{"formula": "monoclinic Cu2CdGeSeS3", "sg": "Cm, monoclinic", "xc": "ensemble Monte Carlo (on r²SCAN's valleys corrected by HSE06)", "mean velocity of electrons over their first 50 nm at 100 kV/cm [10⁷ cm/s]": 3.10, "drift velocity of electrons at 100 kV/cm [10⁷ cm/s]": 0.81}
{"formula": "monoclinic Te2BrCl", "sg": "C2/m, monoclinic", "xc": "HSE06", "calculated band gap [eV]": 1.4}
{"formula": "orthorhombic RhGe", "sg": "Pnma, orthorhombic", "xc": "fully quasi-harmonic phonons in HSE06 (with r²SCAN's k-mesh correction)", "mean linear thermal expansion at 300 K in the full quasi-harmonic approximation by HSE06 [10⁻⁶/K]": 12.5}
{"formula": "cubic Cd3BeSe4", "sg": "P-43m, cubic", "xc": "r2SCAN", "bulk modulus [GPa]": 57}